First-principles data

Within HSE06, a neutral Li-on-Te antisite in a sheet of Li2TeI6 (63-atom cell, from the pure elements) (remark: doubtful: it includes the strain energy of another functional's geometry) is found to have a defect formation energy of 1.14 eV.